Q: What does HSE06 give for the H_i–Hf_Al center in alpha-Al2O3 (M_tot = 1 μ_B at q = +1, M_tot = 0 μ_B at q = 0) (remark: one charge is never the lowest (negative U))?
A: The total mass-weighted distortion ΔQ (+1/0) is 2.22 amu^½ Å and the largest atomic displacement between the +1 and 0 charge states is 0.22 angstrom.

Q: What does r2SCAN give for a free-standing (100) nanofilm (thickness 0.73 nm) of AlPt (space group P213) (6 atomic planes, top and bottom Al/Pt-terminated and truncated 0.92 Å above the next Al/Pt plane, ordered N adatoms on the top face at a coverage of 4.2 nm⁻², 300 K, in-plane transport along the better-conducting <100> axis) (remark: not checked against measurements; the adsorbed layer is unstable against desorbing as molecules)?
A: The ballistic electrical conductance per unit transverse length is 3.49 G₀/nm, the ballistic conductance per unit cross-sectional area is 0.370 ×10¹⁵ S/m², the specific ballistic conductance (G/A) divided by its bulk value is 1.83, the fraction of bulk conductivity at the same constant scattering time is 1.60 and the ballistic conductance normalised by that of the bare film for the same transport direction is 0.782.

Task: estimate the DD-PBE0 on HSE06 geometries result for Cl on O's site next to Ta on Zr's site in monoclinic ZrO2 (space group P21/c) (charge +1, spin 1/2, on the O site with 3 Zr at a mean 2.09 Å, about C1 symmetry, nucleus: Zr with 7 O at 2.04 to 2.32 Å, 4.0 Å from the atom with the most spin) (remark: not checked against measurements).
Answer: CQ(⁹¹Zr) -23.3 MHz

Task: estimate the ωB97X-D3(BJ) result for the gas-phase ligand-exchange reaction NbH2F3 + SiH4 → NbH3F2 + SiH3F.
Answer: entropy of activation at 298 K with respect to the free reactants (singlet channel, 1 bar standard state) -143.1 J/(mol K) and ΔZPE‡ (singlet, relative to separated reactants) 8.5 kJ mol⁻¹

Task: estimate the HSE06 ΔSCF on r2SCAN+rVV10 geometries result for a surface In atom (bonded to 5 O, and to Cl of the adsorbate; 0.9 Å below the adsorbate-free surface's top heavy atom) beside intact adsorbed HfCl4 on uncovered (111) face of In2O3 in its bixbyite form (surface concentration Γ = 0.56 nm⁻²) (remark: its lab check passed, but had no case like this; partly dissociated, with a bond stretched by over 18%; its calibration, in a metal, may not carry over; at best metastable, as a reacted form is lower).
Answer: binding energy Eb of the indium 3d5/2 level with respect to the vacuum level of the surface without adsorbates (calibrated to one measured line) 449.59 eV

Task: estimate the RPBE result for Ag impurity at the hcp Ru (20-21)[1-210] symmetric tilt GB (solute coverage 1.39 atoms/nm²) (remark: the same calculation in r2SCAN missed its lab check).
Answer: lowest segregation energy E_seg,min with respect to the most stable solute site in bulk Ru (negative if bound) -0.96 eV

Q: What does rev-vdW-DF2//r2SCAN+rVV10 give for the reaction TiCl3* → TiCl2* + Cl* (further dissociation; following TiCl4 → TiCl3* + Cl*; the grafted Ti is bonded to two O of the surface) on bare monoclinic HfO2(-111) (1.31 nm² cell) (remark: not checked against measurements)?
A: The energy of reaction is -0.06 eV.

Q: What does HSE06 give for a S_O center in ordered Hf0.5Zr0.5O2 (space group Pc) (polar orthorhombic phase, Hf and Zr in alternate (001) planes, charge -1, spin 1/2, on the O site with 1 Hf and 2 Zr at a mean 2.11 Å, about C1 symmetry, nucleus: Zr with 6 O at 2.10 to 2.38 Å and 1 S at 2.37 Å, with the most spin) (remark: hardly checked against measurements for such a metal; the orbital term is left out, and may be large; the isotropic part lacks core polarization)?
A: The axial hyperfine parameter b of ⁹¹Zr (defined by A∥ = a + 2b) is 11.3 MHz.

Q: What does r2SCAN give for an O atom (bonded to 1 Ga and 3 Zn; to 1 Ga and 2 Zn without the defect; 3.80 Å from the defect) at interstitial H (charge +1; as a hydroxyl; nearest metals Zn at 2.4 Å, Zn at 2.5 Å, Zn at 2.5 Å, Zn at 2.6 Å and Zn at 2.6 Å) in amorphous gallium zinc oxide with an atomic Ga:Zn ratio of 1:5 (remark: such values missed their lab check; a learned potential made the glass)?
A: The ¹⁷O quadrupole coupling C_Q (eQV_zz/h) is 3.83 MHz and the quadrupolar asymmetry is 0.44.

Task: estimate the HSE06 result for interstitial O in amorphous In-Zn oxide (In:Zn = 5:1) (at a site where it rests at charge 0 as a peroxide ion, with O bonded to In at 2.12 Å, In at 2.19 Å, and O bonded to In at 2.18 Å, In at 2.42 Å) (remark: a learned potential made the glass; not checked against measurements, and a related check on crystals missed; a single hole may be bound too weakly; one site in one model).
Answer: trap depth Ec − Et (-1/-2) 0.91 eV and trap level Et − Ev (-1/-2) 1.07 eV

Q: What does r2SCAN with semicore states give for a Ga atom (bonded to 4 O at 1.82 to 1.87 Å) (the higher in coupling of 2 such) in amorphous indium gallium zinc oxide with an atomic ratio of In:Ga:Zn = 3:2:1 (defect-free, melt-quenched sample 6) (remark: such values missed their lab check; a learned potential made the glass)?
A: The ⁷¹Ga NMR quadrupolar coupling parameter C_Q is 21.8 MHz.

Q: What does r2SCAN+rVV10//rev-vdW-DF2 give for the elementary step SiCl2F2* → SiClF2* + Cl* at the Co/Si-terminated (110) surface of CoSi2 (remark: the same calculation in rev-vdW-DF2 missed its lab check)?
A: The Ea from the adsorbed reactant is 0.52 eV and the transition-state energy relative to the gas-phase reactant is 0.10 eV.